DFT results

- OH-terminated α-cristobalite SiO₂(101), 4.9 single SiOH/nm², reaction O-WCl4* + Si2H6 → O-WHCl3* + SiH2(SiH3)Cl (ligand swap with a co-reactant; following O-H* + WCl5 → O-WCl4* + HCl; the grafted W is bonded to one O and one OH of the surface), 1.63 nm² cell: RPBE//r²SCAN+rVV10 (remark: not checked against measurements; the reference surface relaxed to a lower form) surface reaction barrier from the adsorbed reactant, E_act 0.58 eV, transition state energy with respect to the isolated reactants 0.81 eV, Ea,rev (from adsorbed products) 0.46 eV, overall kinetic barrier for reaction and desorption (largest cumulative climb between any state and a later one) 0.81 eV